In the lab, ZnSnO3 (phase not stated) shows a band gap of 3.5 eV (1e+20 carriers per cm³). HSE06@PBE predicts that ZnSnO3 (zinc metastannate) (C2/m) (uniaxial strain ε = +2% along [010]) has a calculated band gap Eg of 2.5 eV.